Simulation summary

Crystal, Symmetry, Theory, Result
RbLiSi₂O₅, P2₁, HSE, calculated least direct gap 6.69 eV; calculated band gap with spin-orbit coupling 6.61 eV
VCrMn₂, P4/mmm, r²SCAN, mean Bader charge (V) 0.54 e; mean Bader charge (Cr) 0.17 e; mean Bader charge (Mn) -0.35 e